formula  symmetry  case  theory  remark  ²⁹Si isotropic hyperfine coupling constant [MHz]  anisotropic HF interaction constant b for ²⁹Si (defined by A∥ = a + 2b) [MHz]
diamond cubic Si  Fd-3m  B on Si's site next to a vacancy of Si, charge 0, spin 1/2, about Cs symmetry, nucleus: Si with 4 Si at 2.36 Å, 3.81 Å from the atom with the most spin  DD-PBE0 on HSE06 geometries  the isotropic part lacks core polarization  -24.5  -4.37